First-principles data

## detachment of acac from SiH in SiHOC(CH3)(CHC(CH3)(O))* on Rh(100), with both fragments remaining adsorbed, acac: acetylacetonate
RPBE//rev-vdW-DF2 results
remark: not checked against measurements
energy change of the surface reaction, each species adsorbed on its own: -0.50 eV

## the reaction HCHO* → HCO* + H* on Ir(111) precovered with 2.5 Me-amd per nm², 1.61 nm² cell, Me-amd: N,N'-dimethylacetamidinate
optB88-vdW//rev-vdW-DF2 results
remark: not checked against measurements
energy change of the surface reaction, each species adsorbed on its own: -0.54 eV